DFT results

Calculations on LaPtSb (space group P63mc) (element: Sb) with PBEsol, harmonic yield a root-mean-square displacement of Sb along one axis at 298 K by PBEsol of 0.095 Å.
With PBEsol, harmonic, we obtain for ZrGeSb (space group No. 129) (element: Sb) a root-mean-square displacement of Sb along one axis at 298 K by PBEsol of 0.072 Å.
With PBEsol, harmonic, we obtain for Li2CuBSb2 (space group P-4m2) (element: Sb) a root-mean-square displacement of Sb along one axis at 298 K by PBEsol of 0.079 Å.
Calculations on HfSb2 (space group I4/mcm) (element: Sb) with PBEsol, harmonic yield a root-mean-square displacement of Sb along one axis at 298 K by PBEsol of 0.080 Å.